DFT results

K2Ni3PdF12 (R-3m) | r2SCAN+U | atomic volume 15 Å³/atom
Sr4GaAl (P4/mmm) | r2SCAN | imaginary part of the interband dielectric function at 0.5 eV 44 | imaginary part of the interband dielectric function at 0.75 eV 44 | imaginary part of the interband dielectric function at 1 eV 31 | imaginary part of the interband dielectric function at 1.25 eV 19 | imaginary part of the interband dielectric function at 1.5 eV 15 | imaginary part of the interband dielectric function at 2 eV 7.4
Sr2NiO4 (Fd-3m) | r2SCAN+U | Bader volume averaged over Sr sites 16.2 Å3 | Bader volume averaged over Ni sites 10.1 Å3 | Bader volume averaged over O sites 16.2 Å3
InAlTe3 (P21/c) | r2SCAN+rVV10 | calculated minimum vertical band gap in the presence of SOC 0.79 eV
YHfAs2 (R-3m) | r2SCAN | K0 106 GPa
Lu11Y5O24 (C2) | HSE06 | calculated smallest direct band-gap energy Eg,dir 5.53 eV | calculated electronic band gap Eg with SOC included 5.50 eV | calculated minimum vertical band gap in the presence of SOC 5.50 eV
C6H16Br4N2Pb (P21/c) | r2SCAN+rVV10 | 11 component of the elastic stiffness tensor in Voigt notation 21.1 GPa | 12 component of the elastic stiffness tensor in Voigt notation 9.3 GPa | 13 component of the elastic stiffness tensor in Voigt notation 12.4 GPa | 22 component of the elastic stiffness tensor in Voigt notation 19.2 GPa | 23 component of the elastic stiffness tensor in Voigt notation 12.9 GPa | 33 component of the elastic stiffness tensor in Voigt notation 22.8 GPa
MnFe2Ge2 (Pmma) | r2SCAN | ħω_p 1.83 eV | r.m.s. Fermi speed 1.94 ×10⁵ m/s | ρλ 30.8 ×10⁻¹⁶ Ω m² | minimum plasma energy ħω_p 1.65 eV | highest plasma frequency ωp in any direction 2.13 eV | ρλ product along the best axis 24.1 ×10⁻¹⁶ Ω m²
K4U3O10 (Cmmm) | HSE06 | calculated smallest direct band-gap energy Eg,dir 2.77 eV
Fr2RbRuF6 (Fm-3m) | r2SCAN | closest Ru–F contact distance 2.01 Å | closest Rb–F contact distance 2.67 Å | closest Fr–F contact distance 3.33 Å
LuVF7 (P21/m) | r2SCAN+U | Bader volume averaged over Lu sites 11.5 Å3 | Bader volume averaged over V sites 6.5 Å3 | Bader volume averaged over F sites 14.5 Å3
Ta3V3Rh2 (R32) | r2SCAN | electric field gradient Vzz at Ta 22.5 ×10²¹ V/m² | Ta quadrupolar asymmetry parameter ηQ 0.02 | absolute value of eQV_zz/h at the tantalum nucleus 1722 MHz | maximum tantalum nuclear quadrupole resonance (NQR) frequency 369 MHz | electric field gradient Vzz at V 0.52 ×10²¹ V/m² | V quadrupolar asymmetry parameter ηQ 0.38